HfSnS3 [Pnma] by r²SCAN+rVV10 -> single-axis rms displacement u_rms (Hf, 0 K) 0.035 Å, single-axis rms displacement u_rms (Sn, 0 K) 0.048 Å, single-axis rms displacement u_rms (S, 0 K) 0.051 Å
cubic RhPTe [P213] by r2SCAN -> single-axis rms displacement u_rms (Rh, 0 K) 0.031 Å, single-axis rms displacement u_rms (P, 0 K) 0.043 Å, single-axis rms displacement u_rms (Te, 0 K) 0.031 Å
monoclinic ScSbS3 [P21/m] by r²SCAN+rVV10 -> single-axis rms displacement u_rms (Sc, 0 K) 0.048 Å, single-axis rms displacement u_rms (Sb, 0 K) 0.040 Å, single-axis rms displacement u_rms (S, 0 K) 0.053 Å
orthorhombic CuAgBa4O6 [Cmcm] by r2SCAN -> single-axis rms displacement u_rms (Ag, 0 K) 0.039 Å, single-axis rms displacement u_rms (Ba, 0 K) 0.037 Å, single-axis rms displacement u_rms (Cu, 0 K) 0.038 Å, single-axis rms displacement u_rms (O, 0 K) 0.063 Å
orthorhombic AgLaBaSe2S [Cmcm] by r²SCAN+rVV10 -> single-axis rms displacement u_rms (Ag, 0 K) 0.046 Å, single-axis rms displacement u_rms (Ba, 0 K) 0.042 Å, single-axis rms displacement u_rms (La, 0 K) 0.036 Å, single-axis rms displacement u_rms (Se, 0 K) 0.044 Å, single-axis rms displacement u_rms (S, 0 K) 0.052 Å
Sr2ZnSbP [Cmc21] by r²SCAN+rVV10 -> single-axis rms displacement u_rms (Sr, 0 K) 0.045 Å, single-axis rms displacement u_rms (Zn, 0 K) 0.049 Å, single-axis rms displacement u_rms (Sb, 0 K) 0.040 Å, single-axis rms displacement u_rms (P, 0 K) 0.053 Å
orthorhombic In2Sr3As4 [Pnnm] by r²SCAN+rVV10 -> single-axis rms displacement u_rms (Sr, 0 K) 0.045 Å, single-axis rms displacement u_rms (In, 0 K) 0.040 Å, single-axis rms displacement u_rms (As, 0 K) 0.043 Å
pyrophanite (manganese(II) titanate) [R-3] by r²SCAN+U -> single-axis rms displacement u_rms (Mn, 0 K) 0.043 Å, single-axis rms displacement u_rms (Ti, 0 K) 0.039 Å, single-axis rms displacement u_rms (O, 0 K) 0.055 Å
orthorhombic TaAg3S4 [Pmn21] by r2SCAN -> single-axis rms displacement u_rms (Ag, 0 K) 0.060 Å, single-axis rms displacement u_rms (Ta, 0 K) 0.036 Å, single-axis rms displacement u_rms (S, 0 K) 0.058 Å
monoclinic NpPO4F [P21/c] by r2SCAN -> single-axis rms displacement u_rms (Np, 0 K) 0.027 Å, single-axis rms displacement u_rms (P, 0 K) 0.039 Å, single-axis rms displacement u_rms (O, 0 K) 0.061 Å, single-axis rms displacement u_rms (F, 0 K) 0.070 Å
orthorhombic CdTbRbTe3 [Cmcm] by r²SCAN+rVV10 -> single-axis rms displacement u_rms (Rb, 0 K) 0.058 Å, single-axis rms displacement u_rms (Tb, 0 K) 0.039 Å, single-axis rms displacement u_rms (Cd, 0 K) 0.046 Å, single-axis rms displacement u_rms (Te, 0 K) 0.042 Å
rhombohedral rubidium hexafluoroarsenate [R-3] by r2SCAN -> single-axis rms displacement u_rms (Rb, 0 K) 0.055 Å, single-axis rms displacement u_rms (As, 0 K) 0.045 Å, single-axis rms displacement u_rms (F, 0 K) 0.074 Å